Simulation summary

r²SCAN+D3(BJ) predicts that D022 VPt3 [I4/mmm] has a density of states within about 0.2 eV of the Fermi energy of 0.747 states/eV per atom, a mean magnitude of the group velocity on the Fermi surface of 4.043 10⁵ m/s, a spin polarization ratio near the Fermi energy of 41.24 % and a largest local spin magnetic moment μ_spin of 1.274 Bohr magnetons. As measured, VPt3 (phase not stated) has an ordered moment of 1 μB (for V, 1.7 K, atomically ordered).
HSE12s gives Lu₃YO [Pm-3m] (at a pressure of 0.5 GPa) a density of states within about 0.2 eV of the Fermi energy of 1.183 states/eV per atom.
SCAN predicts that cubic Mn₂RuSn [F-43m] has a density of states within about 0.2 eV of the Fermi energy of 0.433 states/eV per atom, a mean magnitude of the group velocity on the Fermi surface of 3.804 10⁵ m/s, a spin polarization ratio near the Fermi energy of 17.77 % and a largest local spin magnetic moment μ_spin of 3.891 Bohr magnetons.
HSE12 predicts that LaNiAl4Ge2 [R-3m] has a density of states within about 0.2 eV of the Fermi energy of 0.154 states/eV per atom.
DFT (LDA) gives Sc₂Mn₃Ir [R-3m] a density of states within about 0.2 eV of the Fermi energy of 1.286 states/eV per atom and a largest local spin magnetic moment μ_spin of 0.002 Bohr magnetons.
DFT-PBEsol gives Pt₄AgTiCu₄ [Pmmm] (at a pressure of 20 GPa) a density of states within about 0.2 eV of the Fermi energy of 0.474 states/eV per atom.
DFT-r2SCAN predicts that BaAl₂PtSi [I4mm] has a density of states within about 0.2 eV of the Fermi energy of 0.414 states/eV per atom, an unscreened plasma energy averaged over polarisation directions of 4.518 eV, a Drude ħω_p (ab-plane component) of 4.990 eV, a ħω_p,c of 3.382 eV, a direction-averaged ρλ of 15.63 10⁻¹⁶ Ω m² and a basal-plane ρλ of 12.86 10⁻¹⁶ Ω m².
SG4 gives Rh₄Ni [I4/m] (at a pressure of 5 GPa) a density of states within about 0.2 eV of the Fermi energy of 1.448 states/eV per atom.
DFT-HSE06 predicts that Pd₂CuSn₄ [R-3m] has a density of states within about 0.2 eV of the Fermi energy of 0.292 states/eV per atom, a VRH shear modulus G of 34.45 GPa, a VRH-averaged elastic modulus E of 91.51 GPa, an elastic constant C11 of 125.1 GPa, an elastic constant C12 of 71.03 GPa and an elastic constant C13 of 66.05 GPa.
DFT-PBEsol predicts that HfZr2Se3Te3 [P3m1] has a density of states within about 0.2 eV of the Fermi energy of 0.242 states/eV per atom.
MN15-L predicts that Zn [Fm-3m] has a density of states within about 0.2 eV of the Fermi energy of 0.297 states/eV per atom and a mean magnitude of the group velocity on the Fermi surface of 14.10 10⁵ m/s.
DFT-PBEsol gives La₂PtGe₃ [Imm2] (in the unit cell of La₂PtSi₃) a density of states within about 0.2 eV of the Fermi energy of 0.449 states/eV per atom.